| formula | space group | case | method | remark | result |
|---|---|---|---|---|---|
| clean monoclinic ZrO₂(-111) surface | - | top Zr atom (originally bonded to 6 O) carrying 2 acnac (the surface has 2 H on its O atoms; acnac = 4-iminopent-2-en-2-olate), lateral cell area of 1.33 nm² | r2SCAN+rVV10 | a state may be metastable | outward displacement Δz of the zirconium atom 0.04 Å; number of surface atoms still bonded to the Zr atom 5 |
| vapor-phase conversion of Ti(CH₃)Br₃ and Al(CH₃)₃ into Ti(CH₃)₂Br₂ and Al(CH₃)₂Br by exchange of ligands | - | - | PW6B95-D3(BJ)//ωB97X-D3(BJ) | not checked against measurements; a lower saddle may exist | TS enthalpy at 298 K relative to separated reactants (singlet pathway, step 1 of 2) -20.6 kJ/mol |
| monoclinic HfO2 | P21/c | N on O's site next to Zr on Hf's site, charge +2, spin 1/2, on the O site with 3 Hf at a mean 2.08 Å, about C1 symmetry, nucleus: Hf with 7 O at 2.03 to 2.26 Å, 3.1 Å from the atom with the most spin | HSE | the isotropic part lacks core polarization | ¹⁷⁷Hf Fermi contact hyperfine interaction 25.2 MHz; ¹⁷⁷Hf anisotropic hyperfine parameter b (A∥ = a + 2b) 2.63 MHz |
| uncovered AlN (10-10) crystal face | - | etch step SF6(g) → 3 F (each on 1 Al) + SF3 (on 1 N) (SF6 breaking its S-F bond), periodic slab with a lateral area of 0.93 nm² | HSE06-D3(BJ)//r2SCAN+rVV10 | its electronic state is in doubt | calculated thin-slab band gap including surface states at the transition state 0.87 eV |
| elementary step MoCl₄* → MoCl₃* + Cl* on NH-covered Mo(110) with 7.1 preadsorbed NH per nm² | - | simulation cell of 1.12 nm² in the surface plane | rev-vdW-DF2 | the layer has a lower arrangement that the search missed; the layer rearranges into a higher form than its reference, and a lower one may exist; the search may have missed a lower arrangement of the layer | Mo–Cl distance in the transition state, breaking bond 3.19 Å; absolute value of the transition-state imaginary frequency, frozen slab 50 1/cm |
| β-Si3N4(0001) with 6.0 NH2 and 6.0 NH per nm² | - | reaction N-H* + SiHMe(OEt)2 → N-SiHMe(OEt)* + EtOH (first ligand exchange), 1.50 nm² cell | r2SCAN+rVV10 | - | zero-point correction to the barrier height measured from the adsorbed reactants -0.06 eV; ZPE(TS) − ZPE(separated reactants) -0.06 eV; ZPE contribution to the adsorption energy of the intact reactant 0.00 eV; zero-point vibrational energy (ZPVE) correction to the energy of reaction, from separated reactants to separated products -0.02 eV |
| N vacancy with added Cl near the SiO₂/GaN(1-100) interface | - | 0.5 Å deep in GaN, measured from interface 1 | HSE | one site in one model; its depth differs with its charge | total spin magnetic moment (q = 0) 0.00 μB; length of the shortest bond formed by the Cl atom, with Si, charge state 0 2.120 Å; IAO partial charge on Cl (charge state 0) -0.11 e |
| amorphous In-Ga-Zn-O (In:Ga:Zn = 1:4:1) | - | O atom (bonded to 3 Ga; 3.10 Å from the defect) (the higher in coupling of 2 such) at interstitial H (charge -1; as H on metal; nearest metals Ga at 1.7 Å, Ga at 1.8 Å, Ga at 2.6 Å, Zn at 2.7 Å and In at 3.1 Å) | r²SCAN | such values missed their lab check; a learned potential made the glass; usually not the lowest form at this charge | ¹⁷O C_Q 6.10 MHz; quadrupole asymmetry parameter η 0.28 |
| zinc-blende indium monophosphide | - | S_{P}-Va_{P}, charge +1, spin 1/2, about C1 symmetry, nucleus: S with 3 In at 2.58 to 2.61 Å, part of the defect, 6.27 Å from the atom with the most spin | HSE | this charge is never the stable one | CQ(³³S) 8.26 MHz; η 0.10; spin density integrated over the atom's Voronoi cell 0.020 electrons; s contribution to the site's PAW-sphere spin magnetisation 0.005 electrons; atomic p spin population ρp (PAW sphere) 0.006 electrons |
| amorphous indium-gallium oxide (1:5 In:Ga) | - | O atom (bonded to 4 Ga; 2.64 Å from the defect) at interstitial H (charge -1; as H on metal; nearest metals Ga at 1.6 Å, Ga at 2.1 Å, In at 2.9 Å, Ga at 3.0 Å and Ga at 3.0 Å) | HSE06 on r2SCAN geometries | such values missed their lab check; a learned potential made the glass; usually not the lowest form at this charge | ¹⁷O C_Q -1.84 MHz |
| α-cristobalite SiO₂(101) at a single-silanol coverage of 4.9 groups/nm² | - | etch step (*CH2)SiF3 + HCl(g) → *CH3 + SiClF3(g) (HCl breaking the last Si-C back bond), periodic slab with a lateral area of 1.63 nm² | transition-state theory on r2SCAN+rVV10 | this method missed its lab check on barriers | log10(r/s⁻¹) for barrier crossing per vacant site from the gas at 1 Torr and 25 °C -24.9; log10(r/s⁻¹) for barrier crossing per vacant site from the gas at 1 Torr and 250 °C -13.3; log10(r/s⁻¹) for barrier crossing per vacant site from the gas at 1 Torr and 600 °C -7.1; log10 of the rate constant in s⁻¹ for passage from the adsorbed state through the TS at 25 °C -22.1; log10 of the rate constant in s⁻¹ for passage from the adsorbed state through the TS at 250 °C -7.6; log10 of the rate constant in s⁻¹ for passage from the adsorbed state through the TS at 600 °C 0.0 |
| hydrogenated amorphous silicon, with 10% H (modelled as H12Si108) | - | reaction Si-Si + HCl → Si-Cl + H-Si of one molecule with one Si-Si bond, at one 2.29 Å bond picked for a low transition state, with the attacked Si bonded to 4 Si, and the leaving Si to 4 Si at angles of 62°, 111° and 138° to the bond | rev-vdW-DF2 on r2SCAN+rVV10 geometries | the same calculation in r2SCAN+rVV10 missed its lab check on reaction energies; a learned potential made the glass; other bonds change too; some cells of the glass have a lower form; the attacked bond doesn't fully break | reaction energy ΔE referenced to the isolated molecule and the bare glass, negative if favorable -0.97 eV |